{"compound": "MgCoO₂", "space_group": "Pmn2₁", "system": "V_Co×, calculated in a cell of 32 atoms", "method": "r2SCAN", "remark": "not the ground state", "total spin magnetic moment of the cell [Bohr magnetons]": 23, "largest local spin magnetic moment μ_spin [Bohr magnetons]": 2.576}
{"compound": "GaAlN2", "space_group": "Pmc21", "system": "Fe substituting for Ga, 1 in 8", "method": "PBE", "total spin magnetic moment of the cell [Bohr magnetons]": 5, "largest local spin magnetic moment μ_spin [Bohr magnetons]": 3.752}
{"compound": "B-Ta2O5", "space_group": "C2/c", "system": "N substituting for O (site 1 of 3), 5% N", "method": "PBEsol", "total spin magnetic moment of the cell [Bohr magnetons]": 1, "largest local spin magnetic moment μ_spin [Bohr magnetons]": 0.459}
{"compound": "ordered Sb₂S₁.₅Te₁.₅", "system": "I_Te (site 1 of 3) in a sheet, site fraction 1/6", "method": "HSE06", "remark": "doubtful", "total spin magnetic moment of the cell [Bohr magnetons]": 0.000, "largest local spin magnetic moment μ_spin [Bohr magnetons]": 0.000}
{"compound": "ReO3-type WO₃", "system": "V_W×, calculated in a cell of 32 atoms", "method": "revPBE", "total spin magnetic moment of the cell [Bohr magnetons]": 6, "largest local spin magnetic moment μ_spin [Bohr magnetons]": 0.837}
{"compound": "Y₂ScInN₄", "space_group": "P4mm", "system": "C_N (next to 4 In, 1 Sc and 1 Y), site fraction 1/16", "method": "HSE03", "remark": "doubtful", "total spin magnetic moment of the cell [Bohr magnetons]": 0.250, "largest local spin magnetic moment μ_spin [Bohr magnetons]": 0.099}
{"compound": "SnSiO4", "space_group": "P21", "system": "F substituting for O (site 3 of 8), 1 in 16", "method": "PBEsol", "remark": "doubtful", "total spin magnetic moment of the cell [Bohr magnetons]": 0.113, "largest local spin magnetic moment μ_spin [Bohr magnetons]": 0.009}
{"compound": "GaAlO₃", "space_group": "R3̄", "system": "N_O, N doping level: 16.7%", "method": "r2SCAN", "total spin magnetic moment of the cell [Bohr magnetons]": 1, "largest local spin magnetic moment μ_spin [Bohr magnetons]": 0.298}
{"compound": "ZrO₂", "space_group": "P4₂/nmc", "system": "V_Zr×, calculated in a cell of 24 atoms", "method": "PBE", "total spin magnetic moment of the cell [Bohr magnetons]": 4, "largest local spin magnetic moment μ_spin [Bohr magnetons]": 0.659}
{"compound": "ScN", "space_group": "I4/mmm", "system": "Si_N, -3% biaxial strain in the (001) plane, 1/16 doping", "method": "PBE", "remark": "doubtful", "total spin magnetic moment of the cell [Bohr magnetons]": 0.415, "largest local spin magnetic moment μ_spin [Bohr magnetons]": 0.075}
{"compound": "Co2B", "space_group": "I4/mcm", "system": "Pd substituting for Co, 6.25% Pd", "method": "PBEsol", "remark": "doubtful", "total spin magnetic moment of the cell [Bohr magnetons]": 14.8}
{"compound": "ScAl3N4", "space_group": "Pmm2", "system": "neutral N vacancy (next to 3 Al and 1 Sc), 32-atom cell", "method": "PBE", "total spin magnetic moment of the cell [Bohr magnetons]": 0.925, "largest local spin magnetic moment μ_spin [Bohr magnetons]": 0.182}
{"compound": "willemite-II Si₃N₄", "system": "Bi_Si, site fraction 1/12", "method": "PBEsol", "remark": "doubtful: the moment doesn't fit the electron count, so bands are partly filled on this k-mesh", "total spin magnetic moment of the cell [Bohr magnetons]": 0.808, "largest local spin magnetic moment μ_spin [Bohr magnetons]": 0.110}
{"compound": "B₆PN₅", "space_group": "P31m", "system": "V_B× (next to 3 N), calculated in a cell of 36 atoms", "method": "r2SCAN+rVV10", "total spin magnetic moment of the cell [Bohr magnetons]": 1, "largest local spin magnetic moment μ_spin [Bohr magnetons]": 0.202}
{"compound": "Li₄PbSe₂I₂", "space_group": "P4/mmm", "system": "Te_I (8-fold site), site fraction 1/8", "method": "PBE+D3", "remark": "doubtful", "total spin magnetic moment of the cell [Bohr magnetons]": 0.007, "largest local spin magnetic moment μ_spin [Bohr magnetons]": 0.001}
{"compound": "Ga₆Al₂TeSe₇", "space_group": "P3m1", "system": "Si_Al (site 2 of 2), Si doping level: 25%", "method": "PBE+rVV10L", "remark": "doubtful", "total spin magnetic moment of the cell [Bohr magnetons]": 0.182, "largest local spin magnetic moment μ_spin [Bohr magnetons]": 0.021}
{"compound": "VNiSi", "space_group": "F-43m", "system": "neutral V-on-Ni antisite, 24-atom cell", "method": "WC", "total spin magnetic moment of the cell [Bohr magnetons]": 2.741, "largest local spin magnetic moment μ_spin [Bohr magnetons]": 0.658}
{"compound": "SnGe3Se8", "space_group": "P-4", "system": "Bi substituting for Ge (site 1 of 2), 1 in 6", "method": "PBEsol", "remark": "doubtful", "total spin magnetic moment of the cell [Bohr magnetons]": 0.333, "largest local spin magnetic moment μ_spin [Bohr magnetons]": 0.048}
{"compound": "SnGe2N4", "space_group": "P21/m", "system": "Ga substituting for Ge (site 1 of 2), 1 in 12", "method": "PBE", "remark": "doubtful", "total spin magnetic moment of the cell [Bohr magnetons]": 0.186, "largest local spin magnetic moment μ_spin [Bohr magnetons]": 0.164}
{"compound": "K2Mg2SbAs", "space_group": "C2/c", "system": "Se substituting for As, 1 in 4", "method": "PBEsol", "remark": "doubtful", "total spin magnetic moment of the cell [Bohr magnetons]": 0.222, "largest local spin magnetic moment μ_spin [Bohr magnetons]": 0.008}
{"compound": "ordered Ge₀.₉₃₇₅Si₀.₀₆₂₅", "space_group": "P3m1", "system": "V_Ge× (site 6 of 15), calculated in a cell of 48 atoms", "method": "HSE06", "remark": "doubtful: the moment doesn't fit the electron count, so bands are partly filled on this k-mesh", "total spin magnetic moment of the cell [Bohr magnetons]": 0.995, "largest local spin magnetic moment μ_spin [Bohr magnetons]": 0.061}
{"compound": "MgZn4O5", "space_group": "R3m", "system": "neutral Zn vacancy (site 1 of 4), 30-atom cell", "method": "SCAN", "total spin magnetic moment of the cell [Bohr magnetons]": 1.966, "largest local spin magnetic moment μ_spin [Bohr magnetons]": 0.251}
{"compound": "cubic SrTiO₃", "space_group": "Pm3̄m", "system": "V_Ti×, calculated in a cell of 40 atoms", "method": "PBEsol", "remark": "doubtful: the moment doesn't fit the electron count, so bands are partly filled on this k-mesh", "total spin magnetic moment of the cell [Bohr magnetons]": 3.333, "largest local spin magnetic moment μ_spin [Bohr magnetons]": 0.371}
{"compound": "AlAs", "system": "Al_As×, calculated in a cell of 32 atoms", "method": "PBE+D3(BJ)", "remark": "doubtful", "total spin magnetic moment of the cell [Bohr magnetons]": 1.928, "largest local spin magnetic moment μ_spin [Bohr magnetons]": 0.657}